TaNbCo6 (P4/mmm) was studied in MACE-MPA-0 (machine-learned potential), where its elastic constant C44 equals 147.9 GPa.

Al1 Ga1 P2 (#160) (constrained to the GaAlAs2 lattice) was studied in PET-OMat-S+D3(BJ) (machine-learned potential), where its elastic constant C44 equals 40.68 GPa, its Poisson's ratio (Hill average) equals 0.138, its longitudinal speed of sound in a polycrystal equals 6.101 km/s, its transverse speed of sound in a polycrystal equals 3.955 km/s and its elastic Debye temperature equals 455.2 K.

Within PET-MAD-S 1.6+D3(BJ) (machine-learned potential), CuBiSbCl (P3m1) is found to have an elastic constant C44 of 12.28 GPa and a Poisson's ratio (Hill average) of 0.305.

Co3 Fe2 Ni3 (#99) was studied in PET-OMat-S (machine-learned potential), where its elastic constant C44 equals 130.5 GPa, its Poisson's ratio (Hill average) equals 0.286, its longitudinal speed of sound in a polycrystal equals 5.727 km/s, its transverse speed of sound in a polycrystal equals 3.135 km/s and its elastic Debye temperature equals 467.9 K.

Within r2SCAN meta-GGA, Cr (Im-3m) is found to have an elastic constant C44 of 111.9 GPa, a Poisson's ratio (Hill average) of 0.284, a longitudinal speed of sound in a polycrystal of 7.826 km/s, a transverse speed of sound in a polycrystal of 4.297 km/s and an elastic Debye temperature of 635.1 K. When it is measured, the C44 is 101 GPa (bcc, single crystal, 298 K), the Poisson's ratio is 0.21 (293 K), the longitudinal speed of sound is 6622 m/s (bcc, polycrystal), the transverse speed of sound is 3980 m/s (A2 (bcc), 323 K) and the Debye temperature is 630 K (calorimetric, low-temperature limit).

Pb1 S2 Sn1 (#123) was studied in DFT-LDA (remark: doubtful), where its elastic constant C44 equals 22.42 GPa, its Poisson's ratio (Hill average) equals 0.259, its longitudinal speed of sound in a polycrystal equals 4.106 km/s, its transverse speed of sound in a polycrystal equals 2.341 km/s and its elastic Debye temperature equals 269.2 K.

N2 Ta1 Zr1 (#187) was studied in PET-MAD-S 1.6 (machine-learned potential), where its elastic constant C44 equals 175.9 GPa, its Poisson's ratio (Hill average) equals 0.189, its longitudinal speed of sound in a polycrystal equals 6.568 km/s, its transverse speed of sound in a polycrystal equals 4.066 km/s and its elastic Debye temperature equals 596.6 K.

As1 Mn1 P1 Ti1 (#156) was studied in MACE-MPA-0 (machine-learned potential), where its elastic constant C44 equals 111.2 GPa, its Poisson's ratio (Hill average) equals 0.162, its longitudinal speed of sound in a polycrystal equals 4.911 km/s, its transverse speed of sound in a polycrystal equals 3.119 km/s and its elastic Debye temperature equals 409.3 K.

Ga2 In1 N6 Sc3 (#156) was studied in PET-OMat-S+D3(BJ) (machine-learned potential), where its elastic constant C44 equals 87.35 GPa, its Poisson's ratio (Hill average) equals 0.283, its longitudinal speed of sound in a polycrystal equals 7.467 km/s, its transverse speed of sound in a polycrystal equals 4.104 km/s and its elastic Debye temperature equals 614.0 K.

Ag2 Cu1 Sn1 (#119) was studied in MACE-MPA-0 (machine-learned potential), where its elastic constant C44 equals 19.91 GPa, its Poisson's ratio (Hill average) equals 0.413, its longitudinal speed of sound in a polycrystal equals 3.138 km/s, its transverse speed of sound in a polycrystal equals 1.207 km/s and its elastic Debye temperature equals 156.0 K.

Within MACE-MPA-0 (machine-learned potential), Al1 As1 C2 Ti4 (#187) is found to have an elastic constant C44 of 105.5 GPa, a Poisson's ratio (Hill average) of 0.256, a longitudinal speed of sound in a polycrystal of 7.460 km/s, a transverse speed of sound in a polycrystal of 4.273 km/s and an elastic Debye temperature of 593.2 K.

Sr2TiNbO6 (P4/mmm) was studied in MACE-MPA-0 (machine-learned potential), where its elastic constant C44 equals 76.75 GPa, its Poisson's ratio (Hill average) equals 0.275, its longitudinal speed of sound in a polycrystal equals 7.379 km/s, its transverse speed of sound in a polycrystal equals 4.113 km/s and its elastic Debye temperature equals 580.3 K.

Within MACE-MPA-0 (machine-learned potential), Ba2CoNbO6 (P4/mmm) is found to have an elastic constant C44 of 69.05 GPa.

Within PET-MAD-S 1.6+D3(BJ) (machine-learned potential), Sb2Te3 (R-3m) is found to have an elastic constant C44 of 21.25 GPa and a Poisson's ratio (Hill average) of 0.245.

boron arsenide (#194) was studied in rev-vdW-DF2 (remark: doubtful), where its elastic constant C44 equals 7.72 GPa and its Poisson's ratio (Hill average) equals 0.224. Measurements on BAs (cubic, F-43m) find a Poisson's ratio of 0.22.

Within SevenNet-0 (machine-learned potential), Mn1 Ni2 Pd1 (#139) is found to have an elastic constant C44 of 50.94 GPa and a Poisson's ratio (Hill average) of 0.387.

Cd1 Hg1 Te3 Zn1 (#156) was studied in Stillinger-Weber (force field), where its elastic constant C44 equals 14.57 GPa, its Poisson's ratio (Hill average) equals 0.329, its longitudinal speed of sound in a polycrystal equals 3.262 km/s, its transverse speed of sound in a polycrystal equals 1.646 km/s and its elastic Debye temperature equals 173.3 K.

Cr2 Hf1 N6 Zr3 (#164) was studied in MACE-MPA-0 (machine-learned potential), where its elastic constant C44 equals 78.11 GPa, its Poisson's ratio (Hill average) equals 0.273, its longitudinal speed of sound in a polycrystal equals 6.667 km/s, its transverse speed of sound in a polycrystal equals 3.723 km/s and its elastic Debye temperature equals 548.9 K.

Pd1 Sn1 Y1 (#216) was studied in DFT-LDA, where its elastic constant C44 equals 23.68 GPa, its Poisson's ratio (Hill average) equals 0.363, its longitudinal speed of sound in a polycrystal equals 4.287 km/s, its transverse speed of sound in a polycrystal equals 1.988 km/s and its elastic Debye temperature equals 235.2 K.

Within PET-OMat-S (machine-learned potential), Fe5B2Sn (I4/mcm) is found to have an elastic constant C44 of 98.43 GPa, a Poisson's ratio (Hill average) of 0.290, a longitudinal speed of sound in a polycrystal of 5.725 km/s, a transverse speed of sound in a polycrystal of 3.115 km/s and an elastic Debye temperature of 459.5 K.

Within GGA-PBE, Pd (Fm-3m) is found to have an elastic constant C44 of 66.98 GPa. Experiment gives it a C44 of 71.73 GPa (cubic, single crystal, 300 K).

Within MACE-MPA-0 (machine-learned potential), Bi1 Li2 O6 P1 (#146) is found to have an elastic constant C44 of 6.30 GPa and a Poisson's ratio (Hill average) of 0.315.

simple cubic silicon was studied in GGA-PBE, where its elastic constant C44 equals 12.86 GPa and its Poisson's ratio (Hill average) equals 0.375. Experiment gives Si (Fd-3m) a Poisson's ratio of 0.27 (single crystal, in (100) plane).

Within GGA-PBEsol, Sc2TiBiO6 (R3) is found to have an elastic constant C44 of 61.70 GPa and a largest spin moment on one atom of 0.311 μB.

Within PET-MAD-S 1.6 (machine-learned potential), ScYN2 (P4/mmm) is found to have an elastic constant C44 of 138.1 GPa, a Poisson's ratio (Hill average) of 0.172, a longitudinal speed of sound in a polycrystal of 8.187 km/s, a transverse speed of sound in a polycrystal of 5.154 km/s and an elastic Debye temperature of 715.7 K.

Within Tersoff (force field), Ge9 Si1 (#119) is found to have an elastic constant C44 of 67.31 GPa, a Poisson's ratio (Hill average) of 0.202, a Vickers hardness (empirical estimate) of 8.725 GPa, a longitudinal speed of sound in a polycrystal of 5.529 km/s, a transverse speed of sound in a polycrystal of 3.377 km/s and an elastic Debye temperature of 394.2 K.

Within GGA-PBEsol, HgZnSeTe (P3m1) is found to have an elastic constant C44 of 14.95 GPa, a Poisson's ratio (Hill average) of 0.345, a longitudinal speed of sound in a polycrystal of 3.178 km/s, a transverse speed of sound in a polycrystal of 1.547 km/s and an elastic Debye temperature of 169.7 K.

Within PET-MAD-S 1.6 (machine-learned potential), Ag4 Ca1 P1 Sb1 (#160) is found to have an elastic constant C44 of 13.36 GPa.

Hg1 Te4 Zn3 (#156) was studied in Stillinger-Weber (force field), where its elastic constant C44 equals 15.73 GPa, its Poisson's ratio (Hill average) equals 0.334, its longitudinal speed of sound in a polycrystal equals 3.417 km/s, its transverse speed of sound in a polycrystal equals 1.707 km/s and its elastic Debye temperature equals 184.3 K.

Within PET-MAD-S 1.6 (machine-learned potential), Ge2 Hf1 S8 Zr1 (#89) is found to have an elastic constant C44 of 42.14 GPa.

Ag2 Al2 Cu1 (#160) was studied in EAM (force field), where its elastic constant C44 equals 30.03 GPa, its Poisson's ratio (Hill average) equals 0.355, its longitudinal speed of sound in a polycrystal equals 4.649 km/s, its transverse speed of sound in a polycrystal equals 2.204 km/s and its elastic Debye temperature equals 293.2 K.

Within PET-MAD-S 1.6 (machine-learned potential), Ge3 Pb2 Si1 (#156) is found to have an elastic constant C44 of 22.43 GPa.